Computed values

Q: What does ωB97M-V//ωB97X-D3(BJ) give for the gas-phase dissociative ionization e⁻ + IrCp(NMe3) → IrCp⁺ + NMe3 + 2 e⁻ (remark: not checked against measurements)?
A: The thermodynamic energy threshold E_thr at 0 K is 8.18 eV.

Task: estimate the PBE0-D3(BJ)//ωB97X-D3(BJ) result for the gas-phase dissociative electron attachment e⁻ + AsCl2(SMe) → AsCl2⁻ + SMe (remark: not checked against measurements; a ground state's spin is unsure).
Answer: thermodynamic energy threshold E_thr at 0 K 0.82 eV

Task: estimate the B2GP-PLYP-D3(BJ)//ωB97X-D3(BJ) result for F⁺ fragment ion production via e⁻ + InFI → InI + F⁺ + 2e⁻ in the gas phase (remark: not checked against measurements).
Answer: thermodynamic energy threshold E_thr at 0 K 20.15 eV

Task: estimate the CCSD(T)//ωB97X-D3(BJ) result for the gas-phase dissociative electron attachment e⁻ + SbH2(iPr) → SbH(iPr)⁻ + H (remark: not checked against measurements).
Answer: thermodynamic energy threshold E_thr at 0 K 1.57 eV

Q: What does ωB97M-V//ωB97X-D3(BJ) give for dissociative electron attachment to gas-phase TiOBr yielding TiO⁻ + Br (remark: not checked against measurements)?
A: The thermodynamic energy threshold E_thr at 0 K is 2.79 eV.

Task: estimate the CCSD(T)//ωB97X-D3(BJ) result for the gas-phase dissociative electron attachment e⁻ + HfH(vinyl)3 → HfH(vinyl)2 + C2H3⁻ (remark: not checked against measurements).
Answer: thermodynamic energy threshold E_thr at 0 K 3.12 eV

Task: estimate the ωB97M-V//ωB97X-D3(BJ) result for the gas-phase dissociative ionization e⁻ + SeCl → Se + Cl⁺ + 2 e⁻ (remark: not checked against measurements).
Answer: thermodynamic energy threshold E_thr at 0 K 15.71 eV

Q: What does PBE0-D3(BJ)//ωB97X-D3(BJ) give for the gas-phase dissociative ionization e⁻ + InMe2(NH3) → InMe(NH3) + CH3⁺ + 2 e⁻ (remark: not checked against measurements)?
A: The thermodynamic energy threshold E_thr at 0 K is 11.26 eV.